Formula & Symmetry & Case & Theory & Mixing energy [meV/atom] & Interaction parameter [eV per shared site] & Density [g/cm³] & Volume above Vegard's law [%] \\
\hline
SrAg$_{0.25}$Cu$_{0.75}$As & P6$_{3}$/mmc & randomly mixed alloy & DFT-r2SCAN & 5.1 & 0.081 & 5.71 & 0.2 \\